{"formula": "ZrCp(NMe2)3 adsorbed on α-cristobalite SiO2(101) with 2.4 OSiMe3 and 2.4 OH per nm²", "case": "molecularly adsorbed at 0.61 per nm²", "xc": "HSE06-D3//r2SCAN+rVV10", "remark": "not checked against measurements; distant slab atoms move, so it may depend on the cell's size; one of several forms of this termination", "adsorption energy (negative if bound) [eV]": -0.82}
{"formula": "disilazane adsorbed on hydroxylated α-Al2O3(0001), with 15.3 bridging OH per nm²", "case": "molecularly adsorbed at 0.73 per nm²", "xc": "r2SCAN+rVV10", "remark": "not checked against measurements", "adsorption energy (negative if bound) [eV]": -0.78}